Calculated properties

With MS-B86bl, we obtain for a Ge-for-Al substitution (site 1 of 3) in TaRh₄Al₅ (P4/mmm, #123) (1/20 substitution) a N(E) within ~0.4 eV of E_F of 0.358 states/eV per atom.
Calculations on a Zn-for-Pd substitution in La₆Rh₄Pd (I-42m, #121) (1/4 substitution) with PBEsol yield a N(E) within ~0.4 eV of E_F of 0.678 states/eV per atom.
Calculations on a Ni-for-Si substitution in Hf₂ZnSi (P-1, #2) (1/8 substitution) with r²SCAN yield a N(E) within ~0.4 eV of E_F of 0.605 states/eV per atom.
Calculations on a neutral B interstitial in MgAu2Sn (P4/mmm) (32-atom cell) with HISS yield a N(E) within ~0.4 eV of E_F of 0.259 states/eV per atom.
With TM, we obtain for Ga substituting for Si in CeMnSi (P4/nmm) (1 in 8) (remark: doubtful: the cell isn't fully relaxed) a N(E) within ~0.4 eV of E_F of 1.805 states/eV per atom.
Calculations on Ge substituting for Al in γ′-Ni3Al (Pm-3m) (25% Ge) with SCAN+rVV10 yield a N(E) within ~0.4 eV of E_F of 0.589 states/eV per atom, a spin polarisation near the Fermi level of -44.27 %, a M_tot per cell of 3.21 μ_B and a largest on-site spin moment of 0.298 μ_B.
Calculations on Nb₄AlC₃ MAX phase with LDA yield a N(E) within ~0.4 eV of E_F of 0.308 states/eV per atom.
Calculations on the neutral C interstitial in Hf₂Pd₉Bi (P4/mmm, #123) (periodic cell with 24 atoms) with PBEsol yield a N(E) within ~0.4 eV of E_F of 0.414 states/eV per atom.
Calculations on a Sn-for-In substitution in Mg₂RuIn (P6₃/mmc, #194) (1/8 substitution) with r2SCAN+rVV10 yield a N(E) within ~0.4 eV of E_F of 0.520 states/eV per atom.
With mBEEF, we obtain for LuCr₄Al₈ (I4/mmm, #139) a N(E) within ~0.4 eV of E_F of 0.540 states/eV per atom and a spin polarisation near the Fermi level of -12.12 %.
With HSEsol, we obtain for a Ta-for-Mo substitution (8-fold site) in Mo₆Cr₇ (R-3m, #166) (1/24 substitution) a N(E) within ~0.4 eV of E_F of 0.704 states/eV per atom.
Calculations on Pd5Sn2 (C2/c) with r2SCAN+SOC yield a N(E) within ~0.4 eV of E_F of 0.359 states/eV per atom.
With HSE12s, we obtain for a Pd-for-Cu substitution in Hf₃Cu₂Al₇ (C2/m, #12) (1/6 substitution) a N(E) within ~0.4 eV of E_F of 0.275 states/eV per atom.
With LDA, we obtain for YScCSe (P6₃mc, #186) a N(E) within ~0.4 eV of E_F of 0.115 states/eV per atom.
Calculations on Sc₂TiGa₉ (P4/mmm, #123) with HSE06 yield a N(E) within ~0.4 eV of E_F of 0.328 states/eV per atom.
With BEEF-vdW, we obtain for Ir3Al4 (C2/m) a N(E) within ~0.4 eV of E_F of 0.402 states/eV per atom.
With PBEsol, we obtain for a neutral Mo vacancy in HfTiMoNi (F-43m) (32-atom cell) a N(E) within ~0.4 eV of E_F of 0.729 states/eV per atom.
With r²SCAN, we obtain for Ru₃IrCu₂Al₆ (P4mm, #99) a N(E) within ~0.4 eV of E_F of 0.407 states/eV per atom.
With PBEsol, we obtain for Sc₂Zr₃C₄ (C2/m, #12) a N(E) within ~0.4 eV of E_F of 0.396 states/eV per atom.
Calculations on Mo2CrPtN (P4/mmm) with PBEsol yield a N(E) within ~0.4 eV of E_F of 0.950 states/eV per atom, a spin polarisation near the Fermi level of -1.44 % and a largest on-site spin moment of 0.636 μ_B.
With BLYP, we obtain for a neutral vacant Mg site (site 2 of 5) in Mg₁₅Mn (P-6m2, #187) (periodic cell with 48 atoms) a N(E) within ~0.4 eV of E_F of 0.474 states/eV per atom, a spin polarisation near the Fermi level of -20.62 %, a M_tot per cell of 10.92 μ_B and a largest on-site spin moment of 3.540 μ_B.
Calculations on a neutral vacant Sn site (next to 8 Ag and 4 Cu) in NiAg₅Cu₆Sn₄ (Pm, #6) (periodic cell with 32 atoms) with HSE06 yield a N(E) within ~0.4 eV of E_F of 0.267 states/eV per atom.
With HSE06, we obtain for Hf2Ti2VN5 (R-3m) a N(E) within ~0.4 eV of E_F of 0.347 states/eV per atom.
With PBEsol, we obtain for a Cd-for-Bi substitution in Cu₄Sn₃Bi (Pmm2, #25) (1/4 substitution) a N(E) within ~0.4 eV of E_F of 0.335 states/eV per atom.
With PBEsol, we obtain for a Ru-for-Ir substitution in IrPt₂ (P-3m1, #164) (1/9 substitution) a N(E) within ~0.4 eV of E_F of 1.361 states/eV per atom.
With HSE06, we obtain for a neutral Nb-on-Mo antisite in TiMo2NbC4 (P-1) (32-atom cell) a N(E) within ~0.4 eV of E_F of 0.226 states/eV per atom.
Calculations on a Sb-for-S substitution (next to 3 Mo) in TaMoSSe₃ (P3m1, #156) (1/6 substitution) with r²SCAN yield a N(E) within ~0.4 eV of E_F of 0.470 states/eV per atom.
With vdW-DF3-opt1, we obtain for Y₃CuZnAg (I4/mmm, #139) a N(E) within ~0.4 eV of E_F of 0.858 states/eV per atom.
With HSE12, we obtain for a Zn-for-Ni substitution (next to 4 B, 4 Fe and 7 Ni) in FeNi₃B₂ (C2, #5) (16.7% Zn substitution) a N(E) within ~0.4 eV of E_F of 0.210 states/eV per atom, a spin polarisation near the Fermi level of -10.57 %, a M_tot per cell of 5.306 μ_B and a largest on-site spin moment of 2.994 μ_B.
Calculations on PtPdAuBi (F-43m, #216) with HSE06 (remark: doubtful) yield a N(E) within ~0.4 eV of E_F of 0.306 states/eV per atom.
With M06-SX, we obtain for Sn substituting for As in La2PdZnAs2O2 (P-4m2) (1 in 8) a N(E) within ~0.4 eV of E_F of 0.157 states/eV per atom.
Calculations on Mn₁₂Ge₅ (R32, #155) with r2SCAN+rVV10 yield a N(E) within ~0.4 eV of E_F of 0.676 states/eV per atom, a spin polarisation near the Fermi level of -47.75 % and a largest on-site spin moment of 3.797 μ_B.